First-principles data

When Ti2W7 (space group P-3m1) is calculated with optPBE-vdW, the formation energy from the elements is -0.09 eV atom⁻¹.

We ran GGA-PBEsol on HfTi2VN4 (space group Cm) and found that its formation energy from the elements is -1.69 eV atom⁻¹.

When Hf4BC3 (space group Pm-3m) is calculated with GGA-PBEsol, the formation energy from the elements is -0.86 eV atom⁻¹.

We ran GGA-PBEsol on LaMoAl4 (space group Pmma) and found that its formation energy from the elements is -0.25 eV atom⁻¹.

When TaCoSi (space group P-42m) is calculated with r²SCAN, the formation energy from the elements is -0.26 eV atom⁻¹.

When Cu5Ir (space group Amm2) is calculated with r²SCAN (remark: doubtful: it includes the strain energy of another functional's geometry), the formation energy from the elements is 0.07 eV atom⁻¹.

We ran GGA-PBEsol on Pt2MoTeSe5 (space group Cm) and found that its formation energy from the elements is -0.31 eV atom⁻¹.

When CoPt7 (space group I4/mmm) is calculated with GGA-PBEsol, the formation energy from the elements is -0.03 eV atom⁻¹.

When HgAl4Sb4Te (space group R3m) is calculated with HSE (remark: doubtful: it includes the strain energy of another functional's geometry), the formation energy from the elements is -0.28 eV atom⁻¹.

When CdZr3Se (space group Cmcm) is calculated with HSE, the formation energy from the elements is -0.56 eV atom⁻¹.

When C18H19Br2FeN6O3S2 (space group Cc) is calculated with r²SCAN+rVV10 (remark: doubtful: the run may have ended in a false, metastable or unconverged electronic or spin state), the formation energy from the elements is -0.19 eV atom⁻¹.

When HgAlBr4 (space group P-1) is calculated with rev-vdW-DF2, the formation energy from the elements is -1.12 eV atom⁻¹.